PET-MAD-S 1.6+D3(BJ) (machine-learned potential) run on ordered CdTe0.75Se0.25 in P6_3mc finished: mixing enthalpy with respect to P63mc CdTe and P63mc CdSe = 6.704 meV/atom
PET-MAD-S 1.6+D3(BJ) (machine-learned potential) run on Cd8Te3Se5 in Cm finished: mixing enthalpy with respect to P63mc CdTe and P63mc CdSe = 10.93 meV/atom